Calculated properties

CpH adsorbed on Al/Co-terminated CoAl(110) / detailed balance with unit sticking on RPBE//rev-vdW-DF2 (remark: the same calculation in rev-vdW-DF2 missed its lab check on binding energies) / log₁₀ of the desorption rate coefficient in s⁻¹ at 200 °C 11.3 / log₁₀ of the desorption rate coefficient in s⁻¹ at 300 °C 12.5 / log₁₀ of the desorption rate coefficient in s⁻¹ at 400 °C 13.3
gaseous SnF2Cl2, name: dichlorodifluorotin / ωB97M-V//ωB97X-D3(BJ) / Cl(3p) character of the hole left by vertical ionisation 99 % / root-mean-square radius of the orbital emptied on vertical ionisation 2.2 Å